Formula & Symmetry & System & Theory & Remark & Calculated E_gap [eV] \\
\hline
AlCs2H5 & No. 123 & - & DFT-r2SCAN & - & 2.62 \\
PtV2 & No. 63 & - & DFT-PBE & - & 0.00 \\
AuTeBr7 & No. 1 & - & DFT-HSE06 & - & 1.80 \\
Mn5Rb2Te6 & No. 8 & - & DFT-PBE & - & 0.29 \\
TiAl3-type Pt3V & - & - & DFT-PBE & - & 0.00 \\
NbTm2TbO7 & No. 8 & - & DFT-PBE & 4f levels left out & 2.88 \\
sodium scandium tetrafluoride & No. 143 & - & DFT-HSE06 & - & 8.59 \\
LiMgCo2H6 & P4/mmm & - & DFT-HSE06 & - & 0.00 \\
MoRb2Br6 & No. 139 & - & DFT-r2SCAN & - & 0.20 \\
PdMgTe & No. 216 & - & DFT-PBE & - & 0.00 \\
GaScO3 & No. 194 & - & DFT-HSE06 & - & 4.70 \\
La2Cs6I7Br5 & No. 1 & - & DFT-HSE06 & - & 4.51 \\
PdTeBr6 & No. 15 & - & DFT-HSE06 & - & 1.91 \\
VTi2MgO6 & No. 146 & - & DFT-PBE & - & 0.34 \\
GaCoS3 & No. 36 & - & DFT-HSE06 & - & 1.38 \\
beryllium carbonate & No. 82 & start: r²SCAN & GW (G0W0@r²SCAN) & - & 9.99 \\
Y3Sr2K3Se8 & No. 6 & - & r²SCAN+rVV10 & - & 1.58 \\
Cs3Si3P5 & Pmm2 & - & HSEsol & - & 0.93 \\
PbCs2O3 & No. 63 & - & DFT-HSE06 & - & 2.88 \\
Nb3SeI7 & No. 156 & - & r²SCAN+rVV10 & - & 0.63 \\
MnCs2O2 & No. 139 & - & r²SCAN+rVV10 & - & 0.83 \\
CuCsCl2 & No. 166 & - & DFT-HSE06 & - & 4.63 \\
alpha-BaHfP2O8 & - & - & DFT-HSE06 & - & 6.74 \\
rhodium oxyhydroxide & No. 19 & - & DFT-HSE06 & - & 2.77 \\